1. imiterite (HgAg2S2) in P2_1/c: DFT-PBE energy of formation -0.07 eV per atom